Simulation summary

La$_2$Ni$_3$Si$_6$ [Cmmm]; r2SCAN; nearest-neighbour Ni–Si distance 2.33 Å; nearest-neighbour La–Si distance 3.11 Å
KGaThBr$_6$ [P-31c]; r2SCAN+rVV10; nearest-neighbour Th–Br distance 2.84 Å; nearest-neighbour Ga–Br distance 3.07 Å; nearest-neighbour K–Br distance 3.25 Å
NaCuCd$_2$F$_8$ [Cmmm]; r2SCAN; nearest-neighbour Cu–F distance 1.89 Å; nearest-neighbour Na–F distance 2.13 Å; nearest-neighbour Cd–F distance 2.18 Å
CdCl$_6$ [P-1]; r2SCAN+rVV10; Cl–Cl nearest-neighbor distance 2.03 Å; nearest-neighbour Cd–Cl distance 2.55 Å
Cs2AgAlSb2 [Ibam]; r2SCAN+rVV10; nearest-neighbour Al–Sb distance 2.74 Å; nearest-neighbour Ag–Sb distance 2.96 Å; nearest-neighbour Cs–Sb distance 3.72 Å
Sr$_3$(SeO$_3$)$_2$Cl$_2$ [C2]; r2SCAN; nearest-neighbour Se–O distance 1.68 Å; nearest-neighbour Sr–O distance 2.49 Å; nearest-neighbour Sr–Cl distance 3.04 Å
ZrNi [Pnma]; r2SCAN; Ni–Ni nearest-neighbor distance 2.57 Å; nearest-neighbour Zr–Ni distance 2.67 Å
Pt2CuZn8 [Immm]; r2SCAN; nearest-neighbour Cu–Zn distance 2.51 Å; nearest-neighbour Pt–Zn distance 2.58 Å; Zn–Zn nearest-neighbor distance 2.60 Å
Ca2Ir2Sn2B [C2/m]; r2SCAN; nearest-neighbour Ir–B distance 1.91 Å; nearest-neighbour Ir–Sn distance 2.62 Å; nearest-neighbour Ca–B distance 2.83 Å
Ca$_2$AcBiO$_6$ [R3]; r2SCAN; nearest-neighbour Bi–O distance 2.12 Å; nearest-neighbour Ca–O distance 2.29 Å; nearest-neighbour Ac–O distance 2.41 Å
Ni$_4$Cu$_3$Si [I4/mmm]; r2SCAN; nearest-neighbour Ni–Cu distance 2.39 Å; nearest-neighbour Ni–Si distance 2.39 Å
SrAu$_4$Al$_8$Si [P4mm]; r2SCAN; nearest-neighbour Au–Si distance 2.53 Å; nearest-neighbour Au–Al distance 2.57 Å; nearest-neighbour Sr–Si distance 3.25 Å
La$_2$PdPt$_3$Al$_2$ [P3m1]; r2SCAN; nearest-neighbour Pt–Al distance 2.58 Å; nearest-neighbour Pd–Al distance 2.63 Å; nearest-neighbour La–Pt distance 3.09 Å
TbHoZn2As2O2 [P4mm]; r2SCAN; nearest-neighbour Ho–O distance 2.23 Å; nearest-neighbour Tb–O distance 2.26 Å; nearest-neighbour Zn–As distance 2.53 Å
C7H8Cl3N [P21/c]; r2SCAN+rVV10; nearest-neighbour H–N distance 1.06 Å; nearest-neighbour C–H distance 1.08 Å; nearest-neighbour C–N distance 1.35 Å; nearest-neighbour C–Cl distance 1.81 Å; nearest-neighbour H–Cl distance 2.00 Å
ZrPd5Ge [P4/mmm]; r2SCAN; nearest-neighbour Pd–Ge distance 2.52 Å; Pd–Pd nearest-neighbor distance 2.82 Å; nearest-neighbour Zr–Pd distance 2.82 Å
Cs$_2$GaH$_5$ [I4mm]; r2SCAN; nearest-neighbour Ga–H distance 1.61 Å; nearest-neighbour Cs–H distance 3.04 Å
TlBi$_2$O$_4$Br [P4/mmm]; r2SCAN; nearest-neighbour Bi–O distance 2.23 Å; nearest-neighbour Tl–O distance 2.39 Å; nearest-neighbour Bi–Br distance 3.49 Å
Pd3Pt12Cu [P4/mmm]; r2SCAN; nearest-neighbour Pt–Cu distance 2.72 Å; Pt–Pt nearest-neighbor distance 2.72 Å; nearest-neighbour Pd–Pt distance 2.76 Å
AlVF$_5$ [Immm]; r2SCAN+U; nearest-neighbour Al–F distance 1.77 Å; nearest-neighbour V–F distance 2.03 Å
SrLa$_2$Ni$_4$Ga$_2$ [C2/m]; r2SCAN; nearest-neighbour Ni–Ga distance 2.39 Å; nearest-neighbour Sr–Ni distance 2.92 Å; nearest-neighbour La–Ni distance 2.94 Å
CuFeV$_2$O$_7$ [C2]; r2SCAN+U; nearest-neighbour V–O distance 1.67 Å; nearest-neighbour Fe–O distance 1.95 Å; nearest-neighbour Cu–O distance 2.02 Å
La$_6$CoIr [R-3]; r2SCAN; nearest-neighbour La–Co distance 2.78 Å; nearest-neighbour La–Ir distance 2.87 Å
BaAg(SeO$_4$)$_2$ [P-1]; r2SCAN; nearest-neighbour Se–O distance 1.63 Å; nearest-neighbour Ag–O distance 2.18 Å; nearest-neighbour Ba–O distance 2.91 Å
VRhIr$_6$ [P4/mmm]; r2SCAN; Ir–Ir nearest-neighbor distance 2.68 Å; nearest-neighbour V–Ir distance 2.68 Å; nearest-neighbour Rh–Ir distance 2.70 Å
Ba$_4$Ag$_2$Zn [I4/mmm]; r2SCAN; nearest-neighbour Ba–Ag distance 3.53 Å; nearest-neighbour Ba–Zn distance 3.53 Å
CuMnCr$_2$O$_6$ [P1]; r2SCAN+U; nearest-neighbour Mn–O distance 1.88 Å; nearest-neighbour Cu–O distance 1.93 Å; nearest-neighbour Cr–O distance 1.94 Å
Zr3Mn2 [C2/c]; r2SCAN; Mn–Mn nearest-neighbor distance 2.58 Å; nearest-neighbour Zr–Mn distance 2.79 Å
Ti$_2$Ge [P-62m]; r2SCAN; nearest-neighbour Ti–Ge distance 2.51 Å
Tl9AmSe6 [I4/m]; r2SCAN+rVV10; nearest-neighbour Am–Se distance 2.89 Å; nearest-neighbour Tl–Se distance 3.01 Å
C13H11NO3S [P-1]; r2SCAN+rVV10; nearest-neighbour C–H distance 1.08 Å; nearest-neighbour O–N distance 1.23 Å; nearest-neighbour C–O distance 1.35 Å; C–C nearest-neighbor distance 1.38 Å; nearest-neighbour C–S distance 1.76 Å
La$_2$MgGeN [P4/mmm]; r2SCAN; nearest-neighbour Mg–N distance 2.15 Å; nearest-neighbour La–N distance 2.55 Å; nearest-neighbour La–Ge distance 3.34 Å